compound & symmetry & system & functional & remark & calculated VBM–CBM gap [eV] & measured \\
\hline
TiHfSSe$_{3}$ & #156 & - & r²SCAN+rVV10 & doubtful: the gap is so narrow that the bands may be crossed or inverted & 0.03 & - \\
Ba$_{2}$Zn$_{3}$Sn & #25 & - & PBEsol+D3(BJ) & - & 0.00 & - \\
InGa2PAs2 & I-4m2 & - & BEEF-vdW & doubtful: the gap is so narrow that the bands may be crossed or inverted & 0.05 & - \\
TaSi$_{3}$CGe$_{3}$ & #160 & - & HSE12s+SOC & - & 0.00 & - \\
Sr$_{2}$Ag$_{2}$CoO$_{2}$S$_{2}$ & #139 & - & HSE06 & - & 0.00 & - \\
CuGa3P2S2 & P-4m2 & - & WC & - & 0.58 & - \\
BiSb3STe5 & Pm & - & HISS+SOC & doubtful: the gap is so narrow that the bands may be crossed or inverted & 0.11 & - \\
InBrI$_{2}$ & #8 & - & RS-DDH & - & 3.64 & - \\
TlAlF$_{4}$ & #123 & - & DD-PBE0 & - & 7.18 & - \\
AsSe$_{2}$S$_{3}$F & #1 & - & HSE06+D3(BJ) & doubtful: it relaxed to a cell whose proportions differ from the given one's by over 8% & 1.47 & - \\
In$_{2}$AlP$_{2}$As & #8 & at 2 GPa & DD-RSH-CAM & - & 1.84 & - \\
Ti3MoSi2 & Cmmm & - & mBEEF & - & 0.00 & - \\
ordered InAs$_{0.4}$Sb$_{0.6}$ & #44 & - & B3PW91 & - & 0.20 & InAs0.4Sb0.6 (alloy, F-43m): optical gap = 0.1 eV (298 K, approximate composition of gap minimum; may be raised by Moss-Burstein shift, optical absorption) \\
In$_{4}$Sb$_{3}$N & #215 & - & HSE06 & - & 0.00 & - \\
GaAlNAs & R3m & - & PBEsol & - & 0.00 & - \\
MnSbO$_{2}$I & #11 & on the lattice of CdSbO2I & r²SCAN0 & - & 3.98 & - \\